Calculated properties

ωB97X-D3(BJ) predicts that the transition state for gas-phase ligand exchange between MoO2Br2 and Ga(CH3)3 to give MoO2(CH3)Br and Ga(CH3)2Br (singlet path) has a r_Ga–Br (forming bond) of 4.00 Å and a Mayer bond index for the forming Ga-Br bond of 0.00.